Calculated properties

| crystal | system | theory | remark | result |
|---|---|---|---|---|
| amorphous phase of InGaZnO4 (3 K/ps quench) | O atom (bonded to 2 In, 1 Ga and 1 Zn; 2.80 Å from the defect) at interstitial H (charge -1; as H on metal; nearest metals Zn at 1.6 Å, Ga at 2.0 Å, Zn at 2.2 Å, Zn at 2.8 Å and Ga at 2.9 Å) | LAK on r2SCAN geometries | such values missed their lab check; a learned potential made the glass; usually not the lowest form at this charge | ¹⁷O C_Q -2.13 MHz |
| amorphous oxide with a metal composition of In:Ga:Zn = 1:2:1 | O atom (bonded to 1 In, 2 Ga and 1 Zn; 3.74 Å from the defect) at interstitial H (charge +1; as a hydroxyl; nearest metals Zn at 2.5 Å, Zn at 2.5 Å, Zn at 2.5 Å, Ga at 3.2 Å and Ga at 3.2 Å) | r²SCAN | such values missed their lab check; a learned potential made the glass | ¹⁷O C_Q 1.25 MHz; asymmetry ηQ of the quadrupole coupling tensor 0.51 |
| amorphous In2O3 | O atom (neighbours In at 2.07 Å (which has 4 O), In at 2.13 Å (4 O), In at 2.26 Å (5 O), In at 2.29 Å (5 O); 3.95 Å from the defect) at an O vacancy (charge +2; the missing O was bonded to 4 In; nearest metals In at 2.2 Å, In at 2.3 Å, In at 2.3 Å, In at 2.7 Å and In at 3.6 Å) | r²SCAN | such values missed their lab check; a learned potential made the glass; includes a lasting rearrangement of the glass | ¹⁷O C_Q 2.31 MHz; asymmetry ηQ of the quadrupole coupling tensor 0.82 |
| amorphous In-Ga-O with In:Ga = 1:2 | O atom (neighbours Ga at 1.85 Å (which has 4 O), Ga at 1.90 Å (3 O), Ga at 1.93 Å (4 O); 2.2 Å from the defect) at an O vacancy (charge 0; the missing O was bonded to 4 Ga; nearest metals Ga at 1.8 Å, Ga at 2.1 Å, Ga at 2.3 Å, Ga at 2.3 Å and Ga at 3.2 Å) | r²SCAN | such values missed their lab check; a learned potential made the glass | ¹⁷O C_Q 5.79 MHz; asymmetry ηQ of the quadrupole coupling tensor 0.45 |